We ran PBEsol ΔSCF on r²SCAN+rVV10 geometries on an N atom (in Cl3H5HfN3Ti; bonded to 2 H and Hf; donating an H bond to N) of the adsorbed product of the step Hf-N-H* + TiCl4 → Hf-N-TiCl3* + HCl (earlier: HfCl4 binds at N-H and loses Cl as HCl, then NH3 replaces the grafted group's Cl with NH2, releasing HCl (three times)) on Si3N4(0001) (β phase, NH2: 6.0 nm⁻², NH: 6.0 nm⁻²) (areal coverage of 0.67 per square nanometer) (remark: its lab check passed, but had no case like this; the product may have lower forms) and found that its binding energy E_b of the nitrogen 1s level with respect to the vacuum level of the surface without adsorbates (calibrated to one measured line) is 401.07 eV and its N 1s BE shift from the substrate signal is 0.52 eV.

When an N atom (bonded to 2 C and Hf; one of 3 alike) of intact adsorbed Hf(NEtMe)4 on fluorinated monoclinic HfO2(-111), with 18.3 F per nm² (coverage 0.76 per nm²) is calculated with PBEsol ΔSCF on r²SCAN+rVV10 geometries (remark: its lab check passed, but had no case like this; the surface is metastable, as it has a lower form; a bond of the surface opens), the binding energy E_b of the nitrogen 1s level with respect to the vacuum level of the surface without adsorbates (calibrated to one measured line) is 403.84 eV.

When an N atom (in N2O; bonded to N and O) of reacted N2O (turned into CH3N2O (with CH3 from the slab, on Si)) on CH3-terminated Si(111) (one CH3 per surface Si atom) (areal coverage of 0.87 per square nanometer) is calculated with r²SCAN ΔSCF on r²SCAN+rVV10 geometries (remark: other products may be lower; less sure, as electrons probably drifted into a level that the hole pulls down), the binding energy E_b of the nitrogen 1s level with respect to the vacuum level of the surface without adsorbates (calibrated to one measured line) is 404.70 eV.

When a surface N atom (bonded to 3 Ga, and to O of the adsorbate; 0.2 Å below the adsorbate-free surface's top heavy atom) beside adsorbed atomic O on bare GaN(10-10) (coverage 1.01 per nm²) is calculated with PBEsol ΔSCF on r²SCAN+rVV10 geometries (remark: its lab check passed, but had no case like this), the binding energy E_b of the nitrogen 1s level with respect to the vacuum level of the surface without adsorbates (calibrated to one measured line) is 402.97 eV and the N 1s BE shift from the substrate signal is 0.89 eV.

We ran PBEsol ΔSCF on r²SCAN+rVV10 geometries on an N atom (bonded to 2 C and Ta; one of 4 alike) of intact adsorbed Ta(NMe2)5 on OH-terminated amorphous Al2O3 (7.2 OH nm⁻²) (areal coverage of 0.45 per square nanometer) (remark: its lab check passed, but had no case like this; one small patch, and a learned potential made the glass; the surface is metastable, as it has a lower form; partly dissociated, with a bond stretched by over 18%; at best metastable, as a reacted form is lower; a bond of the surface opens) and found that its binding energy E_b of the nitrogen 1s level with respect to the vacuum level of the surface without adsorbates (calibrated to one measured line) is 402.55 eV.

We ran PBEsol ΔSCF on r²SCAN+rVV10 geometries on an N atom (in C4H13N2Si; bonded to 2 C and Si, and to Zr of the surface) of the adsorbed product of the step O-H* + SiH(NMe2)3 → O-SiH(NMe2)2* + HNMe2 on hydroxylated monoclinic ZrO2(-111) surface (4.5 bridging OH/nm²) (areal coverage of 0.75 per square nanometer) (remark: its lab check passed, but had no case like this; the product may have lower forms) and found that its binding energy E_b of the nitrogen 1s level with respect to the vacuum level of the surface without adsorbates (calibrated to one measured line) is 403.89 eV.

We ran PBEsol ΔSCF on r²SCAN+rVV10 geometries on an N atom (in NH2; bonded to 2 H, and to Ti of the surface; accepting an H bond from O) of the adsorbed product of the step NH3 → NH2* + H* (NH3 dissociates at a bond to H) on bare (110) surface of rutile TiO2 (areal coverage of 0.87 per square nanometer) (remark: the product may have lower forms) and found that its binding energy E_b of the nitrogen 1s level with respect to the vacuum level of the surface without adsorbates (calibrated to one measured line) is 403.54 eV.

We ran PBEsol ΔSCF on r²SCAN+rVV10 geometries on an N atom (in C12H31GaN3; bonded to H, 2 C and Ga; donating an H bond to O) of reacted Ga(NEt2)3 (turned into C12H31GaN3 (with H from the slab, on O)) on α-cristobalite SiO2(101) surface with 4.9 single silanol groups per nm² (areal coverage of 0.61 per square nanometer) (remark: its lab check passed, but had no case like this; other products may be lower) and found that its binding energy E_b of the nitrogen 1s level with respect to the vacuum level of the surface without adsorbates (calibrated to one measured line) is 405.88 eV.

When an N atom (bonded to 5 Ti at 2.05 to 2.16 Å and 1 La at 2.42 Å; bonded to the added La; 1.1 Å into the electrode from the electrode's outer plane that the polarization points towards) at La on Ti's site (0.3 Å outside the electrode's outer plane that the polarization points towards) in a stack of TiN(111)/orthorhombic Hf0.5Zr0.5O2/TiN(111) stack with 5.6 additional O atoms per nm² is calculated with LAK ΔSCF on r²SCAN geometries (remark: atoms' shifts narrowly missed their lab check; one small model of the interface; the oxide has a head-to-head domain wall), the N 1s core-electron binding energy (CEBE) from the Fermi level, with one-line calibration to experiment is 397.03 eV and the N 1s binding energy shift with respect to the average peak position within the electrode without the defect is 0.13 eV.

We ran PBEsol ΔSCF on r²SCAN+rVV10 geometries on a surface N atom (bonded to 5 Ti, and to B of the adsorbate; level with the adsorbate-free surface's top heavy atom) beside intact adsorbed BH3 on bare TiN (100) substrate (areal coverage of 0.86 per square nanometer) (remark: its lab check passed, but had no case like this) and found that its E_B(N 1s) (E_F = 0, calibrated to one experimental line) is 397.66 eV and its N 1s BE shift from the substrate signal is 0.23 eV.

When an N atom (bonded to 2 C and Sn; N-C 1.43 to 1.44 Å, N-Sn 2.13 Å) of intact adsorbed Sn(NMe2)4 on distorted form of the adsorbate-free c-TaN(100) surface (areal coverage of 0.65 per square nanometer) is calculated with r²SCAN ΔSCF on r²SCAN+rVV10 geometries (remark: its lab check passed, but had no case like this; the thin slab distorts; the surface is metastable, as it has a lower form; the slab is probably too thin, so it may be 0.4 eV off; at best metastable, as a reacted form is lower), the E_B(N 1s) (E_F = 0, calibrated to one experimental line) is 398.80 eV, the N 1s BE shift from the substrate signal is 0.38 eV, the initial-state N 1s chemical shift referenced to the substrate signal is -0.66 eV and the final-state contribution to the N 1s core-level shift relative to the substrate peak is 1.04 eV.

We ran PBEsol ΔSCF on r²SCAN+rVV10 geometries on an N atom (bonded to 2 C and Zr; N-C 1.45 Å, N-Zr 2.06 Å) of intact adsorbed Zr(NEtMe)4 on pristine copper (111) substrate (areal coverage of 0.67 per square nanometer) (remark: its lab check passed, but had no case like this) and found that its E_B(N 1s) (E_F = 0, calibrated to one experimental line) is 397.96 eV.

We ran PBEsol ΔSCF on r²SCAN+rVV10 geometries on an N atom (in C6H18N3Ti; bonded to 2 C and Ti, and to In of the surface) of the adsorbed product of the step Ti(NMe2)4 → Ti(NMe2)3* + NMe2* on bare InP (110) substrate (areal coverage of 0.68 per square nanometer) (remark: its lab check passed, but had no case like this; the product may have lower forms) and found that its binding energy E_b of the nitrogen 1s level with respect to the vacuum level of the surface without adsorbates (calibrated to one measured line) is 403.56 eV.